{"formula": "β-Si3N4(10-10) surface with 4.5 NH2 groups and 4.5 NH groups per nm²", "case": "etch step (*N)3SiF + HCl(g) → (*N)2SiClF + *NH (HCl breaking the Si-N back bond), 1.32 nm² surface cell", "xc": "r2SCAN+rVV10", "remark": "a proton is already shared or passed in the adsorbed state", "zero-point energy term ΔZPE in the reaction barrier from the adsorbed state [eV]": -0.05, "ZPE correction to the reactant adsorption energy [eV]": 0.17}